First-principles data

LDA predicts that trigonal Al₄As₃Sb (#156) has a me* of 0.13 m0.